According to unimolecular rate theory on r²SCAN-D4//PBE0-D3(BJ), gaseous Ru(PF3)5 (10 Pa in 100 Pa N₂) (remark: the same calculation in ωB97M-V missed its lab check on main-group rates) has an upper bound on the total one-step unimolecular decomposition rate constant, as log10(k/s⁻¹), at 200 °C of -0.4.